DFT results

Calculations on wurtzite ZnO in #186 with Boltzmann equation in r²SCAN yield a share of the lattice thermal conductivity that is tunnelling between modes at 300 K by the Boltzmann equation in r2SCAN of 0.20 %, a ratio of the best direction's lattice thermal conductivity to the worst's at 300 K by the Boltzmann equation in r2SCAN of 1.14, a lattice thermal conductivity in its worst direction at 300 K by the Boltzmann equation in r2SCAN of 46.45 W/(m K), a mean width of the phonons, as a share of their frequency, at 300 K by the Boltzmann equation in r2SCAN of 0.77 % and a mean lattice thermal conductivity in r2SCAN at 300 K of 48.6 W/(m K). Experiment gives ZnO (P63mc) a thermal conductivity of 0.6 W/(cm K).

With Boltzmann equation in r²SCAN+rVV10, we obtain for BeTe in P63mc a share of the lattice thermal conductivity that is tunnelling between modes at 300 K by the Boltzmann equation in r2SCAN of 0.12 %, a ratio of the best direction's lattice thermal conductivity to the worst's at 300 K by the Boltzmann equation in r2SCAN of 1.33, a lattice thermal conductivity in its worst direction at 300 K by the Boltzmann equation in r2SCAN of 47.22 W/(m K), a mean width of the phonons, as a share of their frequency, at 300 K by the Boltzmann equation in r2SCAN of 0.21 % and a mean lattice thermal conductivity in r2SCAN with dispersion forces at 300 K of 57.7 W/(m K).

With Boltzmann equation in r²SCAN+rVV10, we obtain for MgGa2SnAs4 in #121 a share of the lattice thermal conductivity that is tunnelling between modes at 300 K by the Boltzmann equation in r2SCAN of 0.53 %, a ratio of the best direction's lattice thermal conductivity to the worst's at 300 K by the Boltzmann equation in r2SCAN of 1.07, a lattice thermal conductivity in its worst direction at 300 K by the Boltzmann equation in r2SCAN of 15.33 W/(m K), a mean width of the phonons, as a share of their frequency, at 300 K by the Boltzmann equation in r2SCAN of 0.66 % and a mean lattice thermal conductivity at 300 K by the Boltzmann equation in r2SCAN of 16.00 W/(m K).

With Boltzmann equation in r²SCAN, we obtain for CaPt3O6 in #71 a share of the lattice thermal conductivity that is tunnelling between modes at 300 K by the Boltzmann equation in r2SCAN of 2.93 %, a ratio of the best direction's lattice thermal conductivity to the worst's at 300 K by the Boltzmann equation in r2SCAN of 1.28, a lattice thermal conductivity in its worst direction at 300 K by the Boltzmann equation in r2SCAN of 9.94 W/(m K), a mean width of the phonons, as a share of their frequency, at 300 K by the Boltzmann equation in r2SCAN of 2.08 % and a mean lattice thermal conductivity at 300 K by the Boltzmann equation in r2SCAN of 11.36 W/(m K).

Calculations on AgAuAs2Te2 in #5 with Boltzmann equation in r²SCAN+rVV10 yield a share of the lattice thermal conductivity that is tunnelling between modes at 300 K by the Boltzmann equation in r2SCAN of 5.17 %, a ratio of the best direction's lattice thermal conductivity to the worst's at 300 K by the Boltzmann equation in r2SCAN of 2.00, a lattice thermal conductivity in its worst direction at 300 K by the Boltzmann equation in r2SCAN of 1.01 W/(m K), a mean width of the phonons, as a share of their frequency, at 300 K by the Boltzmann equation in r2SCAN of 1.71 % and a mean lattice thermal conductivity at 300 K by the Boltzmann equation in r2SCAN of 1.51 W/(m K).

With Boltzmann equation in r²SCAN, we obtain for Mg2B2O5 in P-1 a share of the lattice thermal conductivity that is tunnelling between modes at 300 K by the Boltzmann equation in r2SCAN of 4.77 %, a ratio of the best direction's lattice thermal conductivity to the worst's at 300 K by the Boltzmann equation in r2SCAN of 1.51, a lattice thermal conductivity in its worst direction at 300 K by the Boltzmann equation in r2SCAN of 8.82 W/(m K), a mean width of the phonons, as a share of their frequency, at 300 K by the Boltzmann equation in r2SCAN of 1.31 % and a mean lattice thermal conductivity in r2SCAN at 300 K of 11.2 W/(m K).

With Boltzmann equation in r²SCAN, we obtain for Y2GeO5 in #15 a share of the lattice thermal conductivity that is tunnelling between modes at 300 K by the Boltzmann equation in r2SCAN of 16.62 %, a ratio of the best direction's lattice thermal conductivity to the worst's at 300 K by the Boltzmann equation in r2SCAN of 1.12, a lattice thermal conductivity in its worst direction at 300 K by the Boltzmann equation in r2SCAN of 3.02 W/(m K), a mean width of the phonons, as a share of their frequency, at 300 K by the Boltzmann equation in r2SCAN of 2.17 % and a mean lattice thermal conductivity in r2SCAN at 300 K of 3.2 W/(m K).

Calculations on CaZr4(PO4)6 in #148 with Boltzmann equation in r²SCAN yield a share of the lattice thermal conductivity that is tunnelling between modes at 300 K by the Boltzmann equation in r2SCAN of 47.00 %, a ratio of the lattice thermal conductivity in r2SCAN at 300 K in the best direction to that in the worst of 1.3, a lattice thermal conductivity in r2SCAN at 300 K in the worst direction of 1.08 W/(m K), a mean width of the phonons, as a share of their frequency, in r2SCAN at 300 K of 5.8 % and a mean lattice thermal conductivity at 300 K by the Boltzmann equation in r2SCAN of 1.29 W/(m K).

With Boltzmann equation in r²SCAN+rVV10, we obtain for CuIn2AsTe2 in I-4m2 a share of the lattice thermal conductivity that is tunnelling between modes at 300 K by the Boltzmann equation in r2SCAN of 0.90 %, a ratio of the best direction's lattice thermal conductivity to the worst's at 300 K by the Boltzmann equation in r2SCAN of 1.50, a lattice thermal conductivity in its worst direction at 300 K by the Boltzmann equation in r2SCAN of 6.48 W/(m K), a mean width of the phonons, as a share of their frequency, at 300 K by the Boltzmann equation in r2SCAN of 1.36 % and a mean lattice thermal conductivity in r2SCAN with dispersion forces at 300 K of 8.7 W/(m K).

Calculations on gamma-In2Se3 in P61 with Boltzmann equation in r²SCAN+rVV10 yield a share of the lattice thermal conductivity that is tunnelling between modes at 300 K by the Boltzmann equation in r2SCAN of 12.14 %, a ratio of the best direction's lattice thermal conductivity to the worst's at 300 K by the Boltzmann equation in r2SCAN of 1.03, a lattice thermal conductivity in its worst direction at 300 K by the Boltzmann equation in r2SCAN of 1.24 W/(m K), a mean width of the phonons, as a share of their frequency, at 300 K by the Boltzmann equation in r2SCAN of 2.99 %, a mean lattice thermal conductivity at 300 K by the Boltzmann equation in r2SCAN of 1.27 W/(m K) and a mean lattice thermal conductivity in r2SCAN with dispersion forces at 300 K in grains of 20 nm of 0.470 W/(m K). Experimentally, In2Se3 (α1, hexagonal) has a thermal conductivity of 1.05 W/(m K) (300 K, lattice part).

Calculations on Cu3Au3Nb2Se8 in P222 with Boltzmann equation in r²SCAN yield a share of the lattice thermal conductivity that is tunnelling between modes at 300 K by the Boltzmann equation in r2SCAN of 7.70 %, a mean width of the phonons, as a share of their frequency, at 300 K by the Boltzmann equation in r2SCAN of 4.60 % and a mean lattice thermal conductivity at 300 K by the Boltzmann equation in r2SCAN of 1.05 W/(m K).

With Boltzmann equation in r²SCAN, we obtain for MgPtO3 in #12 a share of the lattice thermal conductivity that is tunnelling between modes at 300 K by the Boltzmann equation in r2SCAN of 0.92 %, a ratio of the best direction's lattice thermal conductivity to the worst's at 300 K by the Boltzmann equation in r2SCAN of 1.65, a lattice thermal conductivity in its worst direction at 300 K by the Boltzmann equation in r2SCAN of 17.57 W/(m K), a mean width of the phonons, as a share of their frequency, at 300 K by the Boltzmann equation in r2SCAN of 1.01 % and a mean lattice thermal conductivity in r2SCAN at 300 K of 24.6 W/(m K).

With Boltzmann equation in r²SCAN+rVV10, we obtain for ordered SnAs1.5P0.5 in #55 a share of the lattice thermal conductivity that is tunnelling between modes at 300 K by the Boltzmann equation in r2SCAN of 0.77 %, a ratio of the best direction's lattice thermal conductivity to the worst's at 300 K by the Boltzmann equation in r2SCAN of 16.71, a lattice thermal conductivity in its worst direction at 300 K by the Boltzmann equation in r2SCAN of 1.07 W/(m K), a mean width of the phonons, as a share of their frequency, at 300 K by the Boltzmann equation in r2SCAN of 0.56 % and a mean lattice thermal conductivity at 300 K by the Boltzmann equation in r2SCAN of 7.31 W/(m K).

With Boltzmann equation in r²SCAN, we obtain for TlCu2SbS4 in #20 a share of the lattice thermal conductivity that is tunnelling between modes at 300 K by the Boltzmann equation in r2SCAN of 25.07 %, a mean width of the phonons, as a share of their frequency, at 300 K by the Boltzmann equation in r2SCAN of 4.81 % and a mean lattice thermal conductivity in r2SCAN at 300 K of 0.70 W/(m K).

Calculations on MgCo2O4 in #62 with Boltzmann equation in r²SCAN yield a share of the lattice thermal conductivity that is tunnelling between modes at 300 K by the Boltzmann equation in r2SCAN of 4.57 %, a ratio of the best direction's lattice thermal conductivity to the worst's at 300 K by the Boltzmann equation in r2SCAN of 3.82, a lattice thermal conductivity in its worst direction at 300 K by the Boltzmann equation in r2SCAN of 6.82 W/(m K), a mean width of the phonons, as a share of their frequency, at 300 K by the Boltzmann equation in r2SCAN of 1.18 % and a mean lattice thermal conductivity at 300 K by the Boltzmann equation in r2SCAN of 14.19 W/(m K).

Calculations on Mg3Zn3Mn2Mo7ON14 in #156 with Boltzmann equation in r²SCAN yield a share of the lattice thermal conductivity that is tunnelling between modes at 300 K by the Boltzmann equation in r2SCAN of 1.93 % and a mean width of the phonons, as a share of their frequency, at 300 K by the Boltzmann equation in r2SCAN of 1.07 %.